Simulation summary

CaAg₂InF₈ (P2/m) | r2SCAN | 2p-projected electron count per F site in the occupied bands: 5.7 | band center ε_2p − E_F of occupied F states: -3.80 eV
PdGa₂I₄Br₂Cl₂ (C2/m) | r2SCAN+rVV10 | 4d-projected electron count per Pd site in the occupied bands: 9.1 | occupied Pd 4d band centre relative to the VBM: -1.68 eV | 4s-projected electron count per Ga site in the occupied bands: 1.0 | occupied Ga 4s band centre relative to the VBM: -7.37 eV | 4p-projected electron count per Ga site in the occupied bands: 1.6 | 5p-projected electron count per I site in the occupied bands: 5.0
Cu3Ga (I4/mmm) | r2SCAN | 3d-projected electron count per Cu site in the occupied bands: 9.7 | band center ε_3d − E_F of occupied Cu states: -3.41 eV | 4s-projected electron count per Ga site in the occupied bands: 1.3 | band center ε_4s − E_F of occupied Ga states: -7.29 eV | 4p-projected electron count per Ga site in the occupied bands: 2.9 | band center ε_4p − E_F of occupied Ga states: -4.07 eV
Ba₂Ir₂In₃Sn (Cm) | r2SCAN | 5p-projected electron count per Ba site in the occupied bands: 5.9 | band center ε_5p − E_F of occupied Ba states: -13.70 eV | 5d-projected electron count per Ir site in the occupied bands: 8.3 | band center ε_5d − E_F of occupied Ir states: -2.16 eV | 5s-projected electron count per In site in the occupied bands: 1.3 | band center ε_5s − E_F of occupied In states: -5.59 eV
CaY₂Pd₄Ga₂ (C2/m) | r2SCAN | 4p-projected electron count per Ga site in the occupied bands: 2.5 | band center ε_4p − E_F of occupied Ga states: -2.66 eV
EuNi₂Ga₃ (Cmcm) | r2SCAN | 4s-projected electron count per Ga site in the occupied bands: 1.1 | band center ε_4s − E_F of occupied Ga states: -6.99 eV | 4p-projected electron count per Ga site in the occupied bands: 2.2 | band center ε_4p − E_F of occupied Ga states: -3.41 eV
La₂Pt₆AlSi (Pmmn) | r2SCAN | 3p-projected electron count per Al site in the occupied bands: 2.2 | band center ε_3p − E_F of occupied Al states: -3.59 eV | 3p-projected electron count per Si site in the occupied bands: 2.8 | band center ε_3p − E_F of occupied Si states: -4.49 eV
Hg₃Te₂S (Cmc2₁) | r2SCAN+rVV10 | 5d-projected electron count per Hg site in the occupied bands: 10 | band center ε_5d − E_F of occupied Hg states: -6.91 eV | 5s-projected electron count per Te site in the occupied bands: 1.9 | band center ε_5s − E_F of occupied Te states: -11.21 eV | 5p-projected electron count per Te site in the occupied bands: 4.8 | band center ε_5p − E_F of occupied Te states: -2.32 eV
MgGa₄Al₄ (I4/mmm) | r2SCAN | 4s-projected electron count per Ga site in the occupied bands: 1.2 | band center ε_4s − E_F of occupied Ga states: -5.63 eV | 4p-projected electron count per Ga site in the occupied bands: 2.0 | band center ε_4p − E_F of occupied Ga states: -4.31 eV | 3p-projected electron count per Al site in the occupied bands: 2.1 | band center ε_3p − E_F of occupied Al states: -4.40 eV
magnesium gallium oxide (Cm) | r2SCAN | 4s-projected electron count per Ga site in the occupied bands: 0.5 | occupied Ga 4s band centre relative to the VBM: -5.32 eV | 4p-projected electron count per Ga site in the occupied bands: 0.8 | occupied Ga 4p band centre relative to the VBM: -3.22 eV | 2p-projected electron count per O site in the occupied bands: 5.1 | occupied O 2p band centre relative to the VBM: -2.02 eV
LaGa (P2₁2₁2₁) | r2SCAN | 4p-projected electron count per Ga site in the occupied bands: 2.1 | band center ε_4p − E_F of occupied Ga states: -1.90 eV
C₂₀H₆F₁₀N₂ (P-1) | r2SCAN+rVV10 | 2p-projected electron count per F site in the occupied bands: 5.2 | occupied F 2p band centre relative to the VBM: -6.78 eV
Mg₆AuIn (P-6m2) | r2SCAN | 5d-projected electron count per Au site in the occupied bands: 9.8 | band center ε_5d − E_F of occupied Au states: -4.95 eV | 5s-projected electron count per In site in the occupied bands: 1.7 | band center ε_5s − E_F of occupied In states: -6.02 eV | 5p-projected electron count per In site in the occupied bands: 3.8 | band center ε_5p − E_F of occupied In states: -2.82 eV
Ba₄AgAuO (Cmcm) | r2SCAN | 5p-projected electron count per Ba site in the occupied bands: 5.9 | band center ε_5p − E_F of occupied Ba states: -14.41 eV | 4d-projected electron count per Ag site in the occupied bands: 9.9 | band center ε_4d − E_F of occupied Ag states: -4.94 eV | 5d-projected electron count per Au site in the occupied bands: 9.9 | band center ε_5d − E_F of occupied Au states: -4.54 eV
Fe₄CoPd₁₅ (P4/mmm) | r2SCAN | 3d-projected electron count per Fe site in the occupied bands: 6.3 | band center ε_3d − E_F of occupied Fe states: -4.11 eV | 3d-projected electron count per Co site in the occupied bands: 7.5 | band center ε_3d − E_F of occupied Co states: -2.66 eV | 4d-projected electron count per Pd site in the occupied bands: 9.3 | band center ε_4d − E_F of occupied Pd states: -2.96 eV
Y₃Ni₁₃B₂ (P6/mmm) | r2SCAN | 4d-projected electron count per Y site in the occupied bands: 2.2 | band center ε_4d − E_F of occupied Y states: -2.90 eV | 3d-projected electron count per Ni site in the occupied bands: 8.8 | band center ε_3d − E_F of occupied Ni states: -2.07 eV | 2p-projected electron count per B site in the occupied bands: 2.7 | band center ε_2p − E_F of occupied B states: -4.47 eV
PuPb₃ (Pm-3m) | r2SCAN | 6d-projected electron count per Pu site in the occupied bands: 2.3 | band center ε_6d − E_F of occupied Pu states: -3.39 eV | 5f-projected electron count per Pu site in the occupied bands: 5.6 | band center ε_5f − E_F of occupied Pu states: -0.86 eV | 6s-projected electron count per Pb site in the occupied bands: 1.6 | band center ε_6s − E_F of occupied Pb states: -8.46 eV
Ta₃Nb₂Mo (P2₁/m) | r2SCAN | 5d-projected electron count per Ta site in the occupied bands: 3.9 | band center ε_5d − E_F of occupied Ta states: -1.88 eV | 4d-projected electron count per Nb site in the occupied bands: 4.3 | band center ε_4d − E_F of occupied Nb states: -1.72 eV | 4d-projected electron count per Mo site in the occupied bands: 5.3 | band center ε_4d − E_F of occupied Mo states: -1.99 eV
Pd15CuIn4 (P4/mmm) | r2SCAN | 5p-projected electron count per In site in the occupied bands: 1.9 | band center ε_5p − E_F of occupied In states: -3.65 eV
K2In3GaI6 (C2/m) | r2SCAN+rVV10 | 3p-projected electron count per K site in the occupied bands: 6.0 | occupied K 3p band centre relative to the VBM: -13.67 eV | 5s-projected electron count per In site in the occupied bands: 2.0 | occupied In 5s band centre relative to the VBM: -2.87 eV | 5p-projected electron count per In site in the occupied bands: 1.0 | 4s-projected electron count per Ga site in the occupied bands: 2.0
Ag₂ZnSiSe₄ (I-4) | r2SCAN | 4d-projected electron count per Ag site in the occupied bands: 9.9 | occupied Ag 4d band centre relative to the VBM: -3.06 eV | 3d-projected electron count per Zn site in the occupied bands: 10 | occupied Zn 3d band centre relative to the VBM: -6.72 eV | 3p-projected electron count per Si site in the occupied bands: 2.2 | 4p-projected electron count per Se site in the occupied bands: 4.8
Pd₈AgSn₂ (Immm) | r2SCAN | 5p-projected electron count per Sn site in the occupied bands: 2.5 | band center ε_5p − E_F of occupied Sn states: -3.98 eV
YMn₂Ga₄ (I4/mmm) | r2SCAN | 4d-projected electron count per Y site in the occupied bands: 2.3 | band center ε_4d − E_F of occupied Y states: -2.82 eV | 3d-projected electron count per Mn site in the occupied bands: 5.7 | band center ε_3d − E_F of occupied Mn states: -2.57 eV | 4s-projected electron count per Ga site in the occupied bands: 1.1 | band center ε_4s − E_F of occupied Ga states: -7.09 eV
Cs₂MnP₂Se₆ (P2₁/c) | r2SCAN+rVV10 | 5p-projected electron count per Cs site in the occupied bands: 6.0 | occupied Cs 5p band centre relative to the VBM: -8.20 eV | 3d-projected electron count per Mn site in the occupied bands: 5.3 | occupied Mn 3d band centre relative to the VBM: -2.80 eV | 3p-projected electron count per P site in the occupied bands: 3.0 | 4p-projected electron count per Se site in the occupied bands: 4.7
tetragonal palladium difluoride | r2SCAN | 4d-projected electron count per Pd site in the occupied bands: 8.3 | occupied Pd 4d band centre relative to the VBM: -1.92 eV | 2p-projected electron count per F site in the occupied bands: 5.6 | occupied F 2p band centre relative to the VBM: -4.47 eV
Mg₁₄CdZnO₁₆ (P4/mmm) | r2SCAN | 4d-projected electron count per Cd site in the occupied bands: 9.9 | occupied Cd 4d band centre relative to the VBM: -6.91 eV | 3d-projected electron count per Zn site in the occupied bands: 9.9 | occupied Zn 3d band centre relative to the VBM: -4.96 eV | 2p-projected electron count per O site in the occupied bands: 5.5 | occupied O 2p band centre relative to the VBM: -2.86 eV
Ni₃Mn₂Cr(PO₄)₆ (P1) | r2SCAN+U | 3p-projected electron count per P site in the occupied bands: 1.0 | band center ε_3p − E_F of occupied P states: -5.45 eV | 2p-projected electron count per O site in the occupied bands: 5.0 | band center ε_2p − E_F of occupied O states: -3.39 eV
C₉H₁₄N₄O₃ (Pc) | r2SCAN+rVV10 | 2p-projected electron count per C site in the occupied bands: 2.7 | occupied C 2p band centre relative to the VBM: -5.34 eV | 1s-projected electron count per H site in the occupied bands: 0.7 | occupied H 1s band centre relative to the VBM: -5.36 eV | 2p-projected electron count per O site in the occupied bands: 4.5 | occupied O 2p band centre relative to the VBM: -3.38 eV
La₆IrBr₁₀ (P-1) | r2SCAN+rVV10 | 4p-projected electron count per Br site in the occupied bands: 5.3 | occupied Br 4p band centre relative to the VBM: -5.08 eV
CsRb₂AsCl₆ (P2₁/c) | r2SCAN+rVV10 | 4p-projected electron count per As site in the occupied bands: 2.2 | 3p-projected electron count per Cl site in the occupied bands: 5.6 | occupied Cl 3p band centre relative to the VBM: -1.73 eV
Na₂Nb₄O₁₁ (Cc) | r2SCAN | 4d-projected electron count per Nb site in the occupied bands: 2.5 | occupied Nb 4d band centre relative to the VBM: -3.57 eV | 2p-projected electron count per O site in the occupied bands: 4.9 | occupied O 2p band centre relative to the VBM: -2.15 eV
C14H28N2O8 (P-1) | r2SCAN+rVV10 | 2p-projected electron count per N site in the occupied bands: 3.1 | occupied N 2p band centre relative to the VBM: -6.37 eV